DFT results

## Sr2GeO4 (I4/mmm), +1% biaxial strain in the (001) plane
r2SCAN results
strain perpendicular to the (001) plane: -0.657 %

## MoNi4 (I4/m), +3% biaxial strain in the (001) plane
r2SCAN results
strain perpendicular to the (001) plane: -3.842 %

## Ta8Al (No. 139), +0.5% biaxial strain in the (001) plane
r2SCAN results
strain perpendicular to the (001) plane: -0.658 %

## KVOBr3Cl (No. 1), +0.75% biaxial strain in the (001) plane
r2SCAN results
strain perpendicular to the (001) plane: -0.365 %

## YScAl2N4 (C2/m), +3% biaxial strain in the (001) plane
r2SCAN results
strain perpendicular to the (001) plane: -3.201 %

## ordered AlAs0.4Sb0.6 (No. 119), -1% biaxial strain in the (001) plane
r2SCAN results
strain perpendicular to the (001) plane: 0.945 %

## Sc2GaAlN4 (I-4), +1.6% biaxial strain in the (001) plane
r2SCAN results
strain perpendicular to the (001) plane: -2.649 %

## ordered CdS0.5Se0.5 (No. 141), -0.75% biaxial strain in the (001) plane
r2SCAN results
strain perpendicular to the (001) plane: 0.604 %